HSE06 run on h-BN, boron–boron complex (B_N–B_N), at the measured lattice, charge -1, spin 1/2, about Cs symmetry, nucleus: B with 4 B at 1.56 to 1.82 Å, part of the defect and with the most spin, mean of 2 alike (remark: in a test radical the isotropic part was over 25% off the all-electron value) finished: ¹¹B isotropic HFCC = -5.52 MHz, b(¹¹B) (A∥ = a + 2b) = 12.8 MHz